HSE06 on r²SCAN+rVV10 geometries run on monoclinic P21/c HfO2 with 6.25% cation-site K doping and 4.69% of O sites vacant for charge compensation, unstressed, disorder represented by a single Hf30K2O61 quasirandom cell (remark: not checked against measurements; the polar phase is strongly distorted) finished: total energy difference with respect to the polar Pca2_1 polymorph = -59.2 meV per formula unit
HSE06 on r²SCAN+rVV10 geometries run on nonpolar orthorhombic Pbcn polymorph of ZrO2 at cation fractions of 12.5% Sc and 6.25% W, unstressed, disorder represented by a single Zr26Sc4W2O64 quasirandom cell (remark: not checked against measurements) finished: total energy difference with respect to the polar Pca2_1 polymorph = 3.7 meV per formula unit
r²SCAN+rVV10 run on monoclinic (P21/c) Hf0.5Zr0.5O2 with C on 1.56% of the anion sites and compensating vacancies on 1.56% of the O sites, stress-free, one quasi-random Hf16Zr16CO62 cell (remark: not checked against measurements) finished: total energy difference with respect to the polar Pca2_1 polymorph = -49.1 meV per formula unit
HSE06 on r²SCAN+rVV10 geometries run on nonpolar orthorhombic Pbcn polymorph of HfO2 at cation fractions of 6.25% Al and 6.25% V, unstressed, disorder represented by a single Hf28Al2V2O64 quasirandom cell (remark: not checked against measurements) finished: total energy difference with respect to the polar Pca2_1 polymorph = -42.6 meV per formula unit
DFT-PBEsol run on Ga-doped tetragonal (P42/nmc) Hf0.25Zr0.75O2 with Ga on 6.25% of cation sites and compensating vacancies on 1.56% of O sites, unstressed, disorder represented by a single Zr23Hf7Ga2O63 quasirandom cell (remark: the same calculation in r2SCAN+rVV10 missed its lab check) finished: total energy difference with respect to the polar Pca2_1 polymorph = 3.2 meV per formula unit
r²SCAN+rVV10 run on monoclinic (P21/c) HfO2 with Si on 3.12% of the cation sites and Ti on 3.12% of the cation sites, stress-free, one quasi-random Hf30SiTiO64 cell (remark: not checked against measurements) finished: total energy difference with respect to the polar Pca2_1 polymorph = -44.6 meV per formula unit
DFT (LDA) run on Sc-doped tetragonal (P42/nmc) Hf0.25Zr0.75O2 with Sc on 12.5% of cation sites and compensating vacancies on 3.12% of O sites, unstressed, disorder represented by a single Zr21Hf7Sc4O62 quasirandom cell (remark: the same calculation in r2SCAN+rVV10 missed its lab check) finished: total energy difference with respect to the polar Pca2_1 polymorph = -20.1 meV per formula unit
r²SCAN+rVV10 run on tetragonal phase of ZrO2 (space group P42/nmc) with N and F substituted on 1.56% and 1.56% of the anion sites, respectively, fully relaxed Zr32O62NF supercell (remark: this method missed its lab check) finished: total energy difference with respect to the polar Pca2_1 polymorph = 31.2 meV per formula unit